Calculated properties

orthorhombic In$_2$AlP$_2$As (Imm2), in the In$_2$GaP$_2$As lattice / DFT (PBEsol) / directionally averaged hole effective mass (harmonic mean) 0.171 m₀
SrPbPBr (Pmm2) / DFT (r2SCAN) / directionally averaged hole effective mass (harmonic mean) 1.100 m₀
monoclinic Sc$_3$BN$_4$ (Pm), external pressure of 3 GPa / optB86b-vdW / directionally averaged hole effective mass (harmonic mean) 0.975 m₀
orthorhombic CsInSeTe (Fmmm) / DFT (PBE) / directionally averaged hole effective mass (harmonic mean) 0.574 m₀
monoclinic Sr$_3$Si$_2$As$_4$ (C2/c) / DFT (r2SCAN) / directionally averaged hole effective mass (harmonic mean) 0.404 m₀
Pb4Ti2Sb2O13 (Imm2), -1.5% biaxial strain in the (100) plane / DFT (PBE) (remark: doubtful) / directionally averaged hole effective mass (harmonic mean) 0.864 m₀
CsAu2Br3 (Cmcm) / DFT (PBE) / directionally averaged hole effective mass (harmonic mean) 1.101 m₀
orthorhombic lanthanum niobate (Pmc2$_1$) / DFT (PBEsol) / directionally averaged hole effective mass (harmonic mean) 1.298 m₀
triclinic ordered InGa$_{0.5}$Al$_{1.5}$PN$_2$ (P1), +1.2% (001) biaxial strain / rev-vdW-DF2 (remark: doubtful) / directionally averaged hole effective mass (harmonic mean) 0.377 m₀
tetragonal Pb$_2$SnTiO$_6$ (P4/mmm) / DFT (r2SCAN) / directionally averaged hole effective mass (harmonic mean) 0.511 m₀
hexagonal ordered GaSe$_{0.5}$S$_{0.5}$ (P$\bar{6}$m2) / r2SCAN+rVV10 / directionally averaged hole effective mass (harmonic mean) 0.388 m₀
rhombohedral NaNCO (R3m) / DFT-LDA / directionally averaged hole effective mass (harmonic mean) 2.385 m₀
AlBAs2 (I212121), -2% uniaxial strain along [001] / LAK / directionally averaged hole effective mass (harmonic mean) 0.273 m₀
AlTaO4 (Cmc21), +2.25% biaxial strain in the (001) plane / DFT (PBE) (remark: doubtful) / directionally averaged hole effective mass (harmonic mean) 1.119 m₀
21R-SiC (R3m), -0.8% biaxial strain in the (10-10) plane / WC / directionally averaged hole effective mass (harmonic mean) 0.649 m₀; vs measured: unstrained SiC (6H, P63mc): hole mass 1 m_e
β-Si3N4 (P63/m) / WC / directionally averaged hole effective mass (harmonic mean) 1.002 m₀